Calculated properties

monoclinic Hf₄Pt₃Au (space group Pm, no. 6) by HISS => density of states within about 0.2 eV of the Fermi level 0.293 states/eV per atom
orthorhombic RhIn₃ (space group Cmcm, no. 63), at 4 GPa by r2SCAN => density of states within about 0.2 eV of the Fermi level 0.312 states/eV per atom, enthalpy relative to the P42/mnm structure 0.32 meV/atom
monoclinic Ag₇Pb₃ (space group C2/m, no. 12), at 10 GPa by PBEsol => density of states within about 0.2 eV of the Fermi level 0.285 states/eV per atom
Ca3Ga (space group P4/mmm) by MS-B86bl => density of states within about 0.2 eV of the Fermi level 0.735 states/eV per atom, mean Fermi velocity 4.674 10⁵ m/s
hexagonal SiTe₂ (space group P6₃/mmc, no. 194) by HSE06 (remark: doubtful) => density of states within about 0.2 eV of the Fermi level 0.506 states/eV per atom
CaZn (space group Pm-3m) by PBEsol => density of states within about 0.2 eV of the Fermi level 0.663 states/eV per atom, mean Fermi velocity 6.168 10⁵ m/s, shear modulus (Hill average) 24.09 GPa, Young's modulus (Hill average) 59.41 GPa, elastic constant C11 57.57 GPa, elastic constant C12 26.87 GPa
monoclinic TlGeTe₃ (space group P2₁/m, no. 11) by r2SCAN (remark: doubtful: the cell's symmetry or starting geometry may have kept it from a lower structure) => density of states within about 0.2 eV of the Fermi level 0.340 states/eV per atom
GdNiSb2 (space group P4/nmm) by r2SCAN => density of states within about 0.2 eV of the Fermi level 0.573 states/eV per atom, spin polarisation near the Fermi level -13.46 %, largest spin moment on one atom 6.810 μB
trigonal ordered Si₀.₅Ge₀.₁₂₅Sn₀.₃₇₅ (space group P3m1, no. 156), +0.8% biaxial strain in the (0001) plane by WC => density of states within about 0.2 eV of the Fermi level 0.031 states/eV per atom
monoclinic TaZnCd₂In₃ (space group C2/m, no. 12) by SOGGA => density of states within about 0.2 eV of the Fermi level 0.265 states/eV per atom
tetragonal La₂BiAs (space group P4/mmm, no. 123), at 1.5 GPa by HSE06 => density of states within about 0.2 eV of the Fermi level 0.056 states/eV per atom
orthorhombic MgLu₃Rh₃Cu₂ (space group Amm2, no. 38), +0.8% biaxial strain in the (001) plane by PBEsol => density of states within about 0.2 eV of the Fermi level 0.424 states/eV per atom, energy relative to the unstrained cell 1.001 meV/atom, mean in-plane stress, positive in tension 1.209 GPa
orthorhombic TiSe (space group Pnma, no. 62), -0.8% uniaxial strain along [001] by r2SCAN => density of states within about 0.2 eV of the Fermi level 0.518 states/eV per atom, energy relative to the unstrained cell 0.542 meV/atom, uniaxial stress, positive in tension -1.077 GPa
cubic TiMn₄Al (space group F4̄3m, no. 216), -4.5% biaxial strain in the (111) plane by LDA => density of states within about 0.2 eV of the Fermi level 1.152 states/eV per atom
CsCl-type PdIn by LAK => density of states within about 0.2 eV of the Fermi level 0.326 states/eV per atom, mean Fermi velocity 10.87 10⁵ m/s
tetragonal PbSeS (space group P4̄m2, no. 115) by r2SCAN+D3(BJ) (remark: doubtful: it relaxed to a cell whose proportions differ from the given one's by over 8%) => density of states within about 0.2 eV of the Fermi level 0.165 states/eV per atom, shear modulus (Hill average) 7.63 GPa, Young's modulus (Hill average) 21.16 GPa, elastic constant C11 68.61 GPa, elastic constant C12 19.45 GPa, elastic constant C13 27.17 GPa
CoPt7 (space group I4/mmm) by SOGGA => density of states within about 0.2 eV of the Fermi level 1.354 states/eV per atom, spin polarisation near the Fermi level -22.15 %, largest spin moment on one atom 2.024 μB
hexagonal SrAuAs (space group P6̄m2, no. 187), +1.6% biaxial strain in the (0001) plane by v2-sregTM => density of states within about 0.2 eV of the Fermi level 0.048 states/eV per atom
rhombohedral CoPdN₃ (space group R3c, no. 161) by TM => density of states within about 0.2 eV of the Fermi level 0.516 states/eV per atom
hexagonal LuNi₅ (space group P6/mmm, no. 191), +3% uniaxial strain along [0001], other dimensions held by PBEsol => density of states within about 0.2 eV of the Fermi level 1.065 states/eV per atom, spin polarisation near the Fermi level -26.59 %, largest spin moment on one atom 0.369 μB, energy relative to the unstrained cell 11.68 meV/atom, uniaxial stress, positive in tension 9.429 GPa
cubic Ba₂SrRuO₆ (space group Fm3̄m, no. 225) by optB88-vdW => density of states within about 0.2 eV of the Fermi level 0.534 states/eV per atom, spin polarisation near the Fermi level 87.26 %, largest spin moment on one atom 1.212 μB
rock salt NbC (space group Fm3̄m, no. 225), +1.12% shear strain between [110] and [001] by HISS (remark: doubtful: the differences between the cells may be largely numerical noise or rounding) => density of states within about 0.2 eV of the Fermi level 0.268 states/eV per atom, mean Fermi velocity 11.04 10⁵ m/s
monoclinic TiSnPtTe₆ (space group Cm, no. 8), -2.4% biaxial strain in the (010) plane by rev-vdW-DF2 => density of states within about 0.2 eV of the Fermi level 0.378 states/eV per atom, energy relative to the unstrained cell 5.998 meV/atom, mean in-plane stress, positive in tension -1.608 GPa
rhombohedral CuGePS (space group R3m, no. 160) by LDA => density of states within about 0.2 eV of the Fermi level 0.080 states/eV per atom